DFT results

At the DFT-r2SCAN level, Sr2Mg17 (space group P63/mmc) shows a resistivity × MFP, worst axis of 23.4 ×10⁻¹⁶ Ω m².
According to DFT-r2SCAN, Ge2 Mg1 Ni3 (space group P6$_{3}$/mmc, No. 194) has a resistivity × MFP, worst axis of 14.8 ×10⁻¹⁶ Ω m².
According to DFT-r2SCAN, Ge4 P4 Rh1 (space group P1, No. 1) has a resistivity × MFP, worst axis of 32.6 ×10⁻¹⁶ Ω m².
At the r2SCAN+rVV10 level, La3 Mg1 N1 (space group Pmmm, No. 47) shows a resistivity × MFP, worst axis of 19.3 ×10⁻¹⁶ Ω m².
According to r2SCAN+U, BaMn3O6 (space group C2/m) has a resistivity × MFP, worst axis of 546 ×10⁻¹⁶ Ω m² and a charge-current spin polarization P$_{j}$ of 100 %.
According to DFT-r2SCAN, Ti5Rh4Ga (space group P4/mmm) has a resistivity × MFP, worst axis of 19.2 ×10⁻¹⁶ Ω m² and a charge-current spin polarization P$_{j}$ of -3 %.
According to DFT-r2SCAN, C2 N2 Nb1 Zr3 (space group R$\bar{3}$m, No. 166) has a resistivity × MFP, worst axis of 11.7 ×10⁻¹⁶ Ω m².
According to DFT-r2SCAN, Bi1 Ca2 Pt4 Sn3 (space group P$\bar{4}$m2, No. 115) has a resistivity × MFP, worst axis of 51.5 ×10⁻¹⁶ Ω m².
At the DFT-r2SCAN level, Au4 Ca3 Cu2 (space group C2/m, No. 12) shows a resistivity × MFP, worst axis of 26.3 ×10⁻¹⁶ Ω m².
According to DFT-r2SCAN, Al3 Cr1 Ta2 (space group R$\bar{3}$m, No. 166) has a resistivity × MFP, worst axis of 24.4 ×10⁻¹⁶ Ω m².
According to DFT-r2SCAN, Sr2AuGa4Ge3 (space group P-4m2) has a resistivity × MFP, worst axis of 90.2 ×10⁻¹⁶ Ω m².
According to DFT-r2SCAN, Ir3 Rh1 Si4 Y2 (space group P$\bar{4}$m2, No. 115) has a resistivity × MFP, worst axis of 21.2 ×10⁻¹⁶ Ω m².